DFT results

BaSr2O3 in P-3m1, (10-10) slab, O (out of SrO) termination above Sr (out of SrO) and BaO by DFT-r2SCAN -> surface energy 1.09 J m⁻²
MgBe2S3 in Cc, Li on Mg's site, in the growth that favours it most by r²SCAN with HSE06 band edges -> formation energy E_f of the defect with charge +1 for a Fermi level at the top of the valence band 0.56 eV, formation energy E_f of the defect with charge 0 for a Fermi level at the top of the valence band 0.86 eV, formation energy E_f of the defect with charge -1 for a Fermi level at the top of the valence band 1.84 eV
Na3(HSO4)(SO4) in P21/c, (001) slab, O termination above Na (out of NaO), O (out of NaO) and SO, from the bulk band edges by DFT-HSE06 -> ionization potential 7.46 eV
Ag2Al2Te3S in C2, (001) surface, ending in Te over Al, from the bulk band edges by DFT-HSE06 -> ionization potential 5.91 eV